Simulation summary

According to DFT (r2SCAN), substitutional Ti on the Si site at the Lomer dislocation core in cubic Si [Fd-3m] (Burgers vector 1/2⟨110⟩, line along ⟨110⟩, glide plane (001), core structure: 5/7 ring, one defect per 15.4 Å of line) (remark: this method missed its lab check; the crystal between the cell's cores is strongly sheared) has a defect–dislocation interaction energy, attraction counted as positive, Fermi energy 0.21 eV above the valence band edge of 1.32 eV and a defect–dislocation interaction energy, attraction counted as positive, Fermi energy 0.54 eV above the valence band edge of 1.32 eV.
According to r2SCAN on PBEsol geometries, 1/2⟨110⟩ edge dislocation with an S interstitial in cubic Ir [Fm-3m] (1/2⟨110⟩(111) slip system, dislocation line along ⟨112⟩, one defect every 9.4 Å along the dislocation) (remark: this method missed its lab check in other metals) has a defect–dislocation binding energy, positive for attraction of 5.39 eV.
According to r2SCAN on PBEsol geometries, Cl interstitial at the 1/2⟨111⟩ screw dislocation in cubic W [Im-3m] (b = 1/2⟨111⟩, line direction ⟨111⟩, defect spacing of 8.2 Å along the line) (remark: this method missed its lab check) has a defect–dislocation binding energy, positive for attraction of 4.14 eV.
At the DFT-PBEsol level, 1/2⟨110⟩ edge dislocation with an Cu interstitial in cubic Cu [Fm-3m] (1/2⟨110⟩(111) slip system, dislocation line along ⟨112⟩, one defect every 8.7 Å along the dislocation) (remark: the same calculation in r2SCAN missed its lab check; may not be converged with the cell's size) shows a defect–dislocation binding energy, positive for attraction of 1.89 eV.
According to RPBE on PBEsol geometries, interstitial N at the 1/2⟨111⟩ 71° mixed dislocation in Mo [Im-3m] (Burgers vector 1/2⟨111⟩, line along ⟨111⟩, glide plane (110), one defect per 8.1 Å of line) (remark: the same calculation in r2SCAN missed its lab check in other metals) has a defect–dislocation binding energy, positive for attraction of 1.45 eV.
According to DFT (r2SCAN), Mg substituting for Ga at an a-type threading edge dislocation (TED) in hexagonal GaN [P6_3mc] (Burgers vector 1/3⟨11-20⟩, line along [0001], glide plane (1-100), core structure: 5/7 ring, one defect per 10.4 Å of line) (remark: this method missed its lab check in Si; an atom probe ranks the edge and mixed cores the other way) has a binding energy of the defect to the dislocation, positive for attraction, Fermi level 51% of the way from VBM to CBM, charge state 0 at the core vs -1 in the bulk of 0.90 eV, a defect–dislocation binding energy for q = 0, positive for attraction of 2.03 eV and a defect–dislocation binding energy for q = -1, positive for attraction of 0.81 eV.
At the dielectric-dependent r2SCAN hybrid on r2SCAN geometries level, H_i at a pure-edge threading dislocation with b = 1/3⟨11-20⟩ in hexagonal SiC [P6_3mc] (4H polytype, b = 1/3⟨11-20⟩, line direction [0001], slip plane (1-100), lowest-energy core found, defect spacing 10.1 Å along the line) (remark: the same calculation in r2SCAN missed its lab check in Si; may not be converged with the cell's size; a better reconstructed core would probably bind less) shows a dislocation binding energy with the Fermi level at the middle of the band gap, positive if attractive, defect charge +1 in the bulk and -1 at the dislocation core of 3.82 eV.
According to HSE06 on r2SCAN geometries, Sn on Ge's site at the 90° Shockley partial in Ge [Fd-3m] (Burgers vector 1/6⟨112⟩, line along ⟨110⟩, glide plane (111), core structure: glide set, with the single-period reconstruction, one defect per 16.1 Å of line) (remark: the same calculation in r2SCAN missed its lab check in Si; an electronic state is unsure) has a defect–dislocation binding energy for q = 0, positive for attraction of 0.35 eV.
At the DFT (r2SCAN) level, interstitial H at the core of the 30° Shockley partial dislocation with Ga core atoms in cubic GaAs [F-43m] (Burgers vector 1/6⟨112⟩, line along ⟨110⟩, glide plane (111), core structure: glide set, with its core atoms paired along the line, one defect per 16.0 Å of line) (remark: this method missed its lab check in Si; includes the potential of a charged line, which depends on the cell) shows a defect–dislocation interaction energy, attraction counted as positive, Fermi energy 0.18 eV above the valence band edge of 1.59 eV and a defect–dislocation interaction energy, attraction counted as positive, Fermi energy 0.88 eV above the valence band edge of 1.22 eV.
At the dielectric-dependent r2SCAN hybrid on r2SCAN geometries level, B on C's site at the 30° Shockley partial in C [Fd-3m] (Burgers vector 1/6⟨112⟩, line along ⟨110⟩, glide plane (111), core structure: glide set, with its core atoms paired along the line, one defect per 10.1 Å of line) (remark: the same calculation in r2SCAN missed its lab check in Si) shows a defect–dislocation binding energy for q = -1, positive for attraction of 0.57 eV.
At the DFT-PBEsol level, Mn_Rh at the 1/2⟨110⟩ edge dislocation in cubic Rh [Fm-3m] (1/2⟨110⟩(111) slip system, dislocation line along ⟨112⟩, one defect every 9.3 Å along the dislocation) (remark: the same calculation in r2SCAN missed its lab check in other metals) shows a defect–dislocation binding energy, positive for attraction of 0.22 eV.
According to DFT (r2SCAN), N vacancy at the a-type threading edge dislocation in hexagonal AlN [P6_3mc] (Burgers vector 1/3⟨11-20⟩, line along [0001], glide plane (1-100), core structure: 4 ring, one defect per 10.0 Å of line) (remark: this method missed its lab check in Si; may include the metastable core's own relaxation) has a defect–dislocation binding energy for q = +1, positive for attraction of 2.37 eV, a defect–dislocation binding energy for q = +3, positive for attraction of 4.20 eV, a defect–dislocation binding energy for q = +2, positive for attraction of 3.71 eV, a defect–dislocation binding energy for q = 0, positive for attraction of 3.52 eV and a defect–dislocation binding energy for q = -1, positive for attraction of 4.85 eV.
According to RPBE on PBEsol geometries, Ar_Ru at the prismatic ⟨a⟩ edge dislocation in hexagonal Ru [P6_3/mmc] (Burgers vector b = 1/3⟨11-20⟩, dislocation line ∥ [0001], glide plane (1-100), defect spacing along the line 8.5 Å) (remark: the same calculation in r2SCAN missed its lab check in other metals) has a defect–dislocation binding energy, positive for attraction of 3.49 eV.
According to RPBE on PBEsol geometries, Al-site Cu impurity at the 60° dislocation (b = 1/2⟨110⟩) in cubic Al [Fm-3m] (1/2⟨110⟩(111) slip system, dislocation line along ⟨110⟩, one defect every 8.5 Å along the dislocation) (remark: the same calculation in r2SCAN missed its lab check) has a defect–dislocation binding energy, positive for attraction of 0.17 eV.